Calculated properties

Compound  Space group  Case  Theory  Result
HfBr2I2  #2  chlorine dopant on an iodine site (Cl_I), 1 in 12  PBE0  theoretical widest DOS gap near the Fermi level EF 4.079 eV; theoretical HOMO-LUMO energy gap ΔEHL 4.079 eV
B2 YAl  -  -  GGA-PBEsol  DOS within ~0.2 eV of EF 0.346 states/eV per atom; Fermi velocity averaged over the Fermi surface 5.478 10⁵ m/s